DFT results

With HSE06 on r²SCAN geometries, we obtain for an extra beryllium atom in fluorosilicate glass (SiOF) with F content of 7% (charge 0, mean over cells) (remark: not checked against measurements; the glass is a bond-switching model; charge or spin leaves the guest in some cells; a lower path may be missing) a ΔE‡ for 10 Å migration from the lowest-energy site of 3.75 eV.

Calculations on H-free amorphous silicon oxycarbide (9% C) with one extra Co atom (charge 0, mean over cells) with r²SCAN+rVV10 on r²SCAN geometries (remark: not checked against measurements; the glass is a bond-switching model; an electronic state is unsure) yield a ΔE‡ for 10 Å migration from the lowest-energy site of 2.11 eV.

With HSE06 on r²SCAN geometries, we obtain for an extra Ni atom in organosilicate glass (SiCOH) with CH2 as a quarter of its bridges (charge 0, mean over cells) (remark: not checked against measurements; the glass is a bond-switching model) a ΔE‡ for 10 Å migration from the lowest-energy site of 1.31 eV.

Calculations on an excess Co atom in non-crystalline SrTiO$_{3}$ (charge +2, mean over cells) with PBEsol on r²SCAN geometries (remark: not checked against measurements; a learned potential made the glass) yield a ΔE‡ for 10 Å migration from the lowest-energy site of 1.92 eV.

Calculations on an extra Ag atom in organosilicate glass (SiCOH) with one methyl group to each Si (charge 0, mean over cells) with DD-PBE0 on r²SCAN geometries (remark: not checked against measurements; the glass is a bond-switching model) yield a ΔE‡ for 10 Å migration from the lowest-energy site of 0.49 eV.

With DD-PBE0 on r²SCAN geometries, we obtain for an excess Ti atom in non-crystalline HfO$_{2}$ (charge +4, mean over cells) (remark: not checked against measurements; a learned potential made the glass; a saddle is unconfirmed; a lower path may be missing; may be too low, as a lower state was found) a ΔE‡ for 10 Å migration from the lowest-energy site of 3.95 eV.